Relaxed structures from a DFT study of these cases:
- bulk polar (Pca21) Hf0.5Zr0.5O2; ordered alloy, stress-free
- bulk fcc Ir; stress-free
- a shorted capacitor of polar (Pca21) Hf0.5Zr0.5O2 (111) between Ir(111) electrodes; 6 cation planes thick, ordered alloy, fcc Ir strained to fit the film, abrupt single-domain model

They can include metastable forms, forms that only their symmetry keeps from distorting, and reference structures, such as a clean host or a free molecule. Many lattices were held, and may come from another functional. Learned potentials proposed many of the starting structures, and made any amorphous part.

A periodic stack of film and electrode (12 Hf, 35 Ir, 47 O and 12 Zr atoms), relaxed in r2SCAN+rVV10 with its third lattice vector free:
106
Lattice="-3.4862 6.227 0 -7.2698 0 0 -3.508 -1.6803 29.1194" pbc="T T T"
Hf -9.099 3.272 0.128
O -3.448 1.985 0.471
O -9.115 5.306 0.688
O -7.24 2.909 1.054
O -0.883 0.241 1.505
O -4.853 3.67 1.848
O -3.535 -0.066 1.971
O -9.377 3.237 2.238
O -5.69 1.099 2.68
Hf -3.745 1.975 2.65
Zr -7.498 2.024 2.838
Zr -8.855 5.237 2.885
Hf -5.381 5.284 2.987
O -7.139 4.053 3.451
O -1.969 1.148 3.692
O -3.438 5.105 3.776
O -4.308 2.488 4.537
O -8.288 5.792 4.857
O -7.04 2.064 4.998
O -5.559 5.289 5.129
O -9.172 3.243 5.582
Hf -7.219 4.094 5.643
Zr -3.707 4.173 5.73
Zr -1.614 1.115 5.838
Hf -5.365 1.201 5.934
O -7.146 -0.047 6.362
O -3.428 0.967 6.741
O -5.43 3.284 6.662
O -7.799 4.592 7.52
O -8.286 1.696 7.803
O -10.517 4.183 7.91
O -5.561 1.171 8.065
O -5.39 5.375 8.498
Hf -7.231 -0.017 8.582
Zr -3.717 0.054 8.697
Zr -5.102 3.249 8.775
Hf -8.858 3.322 8.881
O -3.368 2.07 9.307
O -8.941 5.405 9.629
O -6.91 3.091 9.7
O -7.825 0.499 10.458
O -4.464 3.866 10.697
O -3.248 0.043 10.853
O -9.036 3.296 11.021
O -5.391 1.255 11.47
Hf -3.447 2.104 11.494
Zr -7.225 2.157 11.63
Zr -8.572 5.344 11.734
Hf -5.055 5.425 11.868
O -6.8 4.175 12.291
O -8.991 1.295 12.585
O -10.375 5.31 12.675
O -4.141 2.785 13.25
O -4.349 -0.228 13.642
O -6.815 2.15 13.774
O -1.735 -0.774 14.045
O -8.834 3.501 14.281
Hf -6.95 4.239 14.473
Hf -5.09 1.341 14.63
Zr -10.701 4.228 14.63
Zr -8.537 1.245 14.688
O -6.676 0.094 15.221
O -10.454 1.681 15.325
O -5.269 3.336 15.382
Ir -6.09 0.494 17.268
Ir -7.514 4.954 17.323
Ir -8.668 -0.358 17.422
Ir -10.66 1.422 17.363
Ir -8.088 2.33 17.371
Ir -5.461 3.229 17.404
Ir -10.104 4.101 17.439
Ir -4.508 0.243 19.5
Ir -6.525 2.004 19.527
Ir -7.12 -0.646 19.606
Ir -9.15 1.138 19.571
Ir -11.197 2.896 19.562
Ir -8.554 3.817 19.603
Ir -5.968 4.682 19.568
Ir -5.567 -0.926 21.796
Ir -10.225 -0.041 21.782
Ir -7.592 0.856 21.781
Ir -4.982 1.74 21.777
Ir -9.63 2.622 21.786
Ir -7.008 3.517 21.783
Ir -11.666 4.399 21.781
Ir -8.662 -0.323 23.946
Ir -4.012 -1.215 23.995
Ir -6.046 0.583 24.028
Ir -10.72 1.441 24.017
Ir -8.081 2.348 23.965
Ir -12.731 3.212 24.039
Ir -10.136 4.116 24
Ir -9.699 -1.507 26.145
Ir -9.105 1.165 26.121
Ir -7.14 -0.629 26.183
Ir -4.504 0.244 26.182
Ir -11.131 2.93 26.25
Ir -8.573 3.842 26.161
Ir -6.571 2.067 26.283
O -4.615 0.002 28.213
O -10.691 2.741 28.331
O -7.152 2.521 28.443
Hf -3.581 -1.663 28.81
O -9.271 -0.406 28.812
Zr -7.566 -1.501 28.864
Zr -9.031 1.543 29.007
